Calculated properties

[DFT-PBE] Zr3FeB4 (space group Pmmm): mass density = 6.54 g/cm³, decomposition energy ΔE_d (compound minus competing phases) = 57 meV atom⁻¹, cohesive energy (E_coh) = 6.83 eV atom⁻¹, D(E_F) = 0.32 per eV per atom
[DFT-r2SCAN] Cs3NaBe2F8 (space group P-3m1): formation energy per atom = -3.29 eV atom⁻¹